First-principles data

crystal, space group, case, experiment, functional, remark, calculated band gap [eV]
AgAlTe2(110) slab, #31, slab thickness = 7.9 Å, "bulk AgAlTe2 (chalcopyrite, I-42d): band gap 2.27 eV (direct)", GGA-PBEsol, doubtful: this method may have relaxed the cell to another structure than the given one, 1.26
SrPt2SnAs, P21/m, "(010) surface, 8.9 Å film", -, HSE, -, 0.00